{"compound": "TiSSe", "system": "free-standing 2D crystal, uniaxially strained in-plane by -1.5%, normal to a shortest lattice vector", "method": "DFT-PBEsol", "mean distance to the nearest neighbour [Å]": 2.429, "height between the outermost atoms [Å]": 2.990, "shortest distance from Se to its first shell of neighbours [Å]": 2.538, "longest distance from Se to its first shell of neighbours [Å]": 2.553, "transverse strain in the plane [%]": 0.290}
{"compound": "Fe2OTe", "system": "free-standing 2D crystal", "method": "DFT-PBEsol", "remark": "doubtful: the cells may differ in a second way, such as a distortion that only some of them made, so their differences needn't come from the stated change", "mean distance to the nearest neighbour [Å]": 2.092, "height between the outermost atoms [Å]": 4.357, "lattice constant a [Å]": 3.836, "lattice constant b [Å]": 5.946, "mean distance from the O site to its 4 nearest neighbours [Å]": 1.944}